| formula | symmetry | functional | shear modulus [GPa] | Young's modulus [GPa] |
|---|---|---|---|---|
| TiGaSi | #63 | DFT-r2SCAN | 90 | 219 |
| CaPr2Te4 | #10 | r2SCAN+rVV10 | 22 | 55 |
| Ba2Fe2OS2F2 | #139 | DFT-r2SCAN | 39 | 100 |
| Mg2CdZn2Te5 | #119 | r2SCAN+rVV10 | 17 | 44 |